Simulation summary

* Sc2HfGe2 (space group P4/mbm, No. 127), (100) surface, 3.6 Å thick film: PBEsol work function φ 3.58 eV
* Ga2TeS, neutral Ga vacancy defect (v_Ga) (next to 1 Ga and 3 S) in a sheet, calculated in a cell of 48 atoms: LDA (remark: doubtful) work function φ 5.20 eV
* Y2Pd2Al (space group P4/mbm, No. 127), (101) surface, 11.7 Å thick film: optB88-vdW work function φ 3.39 eV
* Ir2CoAl4 (space group R-3m, No. 166), (0001) surface, 19.9 Å thick film: r2SCAN+rVV10 work function φ 4.58 eV
* AgCu9 (space group C2/m, No. 12), (010) surface, 7.2 Å thick film: HISS work function φ 4.27 eV
* FeCo2 (space group P-3m1, No. 164), (10-10) surface, 10.2 Å thick film: HSE06 work function φ 4.00 eV
* Ti3WRu2 (space group P4/mmm, No. 123), (110) surface, 8.7 Å thick film: r2SCAN work function φ 4.60 eV
* Sc5GeSe5 (space group C2/m, No. 12), (100) surface, 17.1 Å thick film: r2SCAN work function φ 3.72 eV
* HfTaC2 (space group P4/nmm, No. 129), (001) surface, 9.0 Å thick film: r2SCAN work function φ 3.30 eV
* Sc2Cu2Sn (space group P4/mbm), (101) surface, 4.7 Å film: HSE12s work function φ 3.22 eV
* Ti3Ge2 (space group P4/mbm, No. 127), (100) surface, 10.1 Å thick film: PBEsol work function φ 3.96 eV
* PtAu8 (space group I4/mmm, No. 139), (001) surface, 4.1 Å thick film: EV93 work function φ 4.67 eV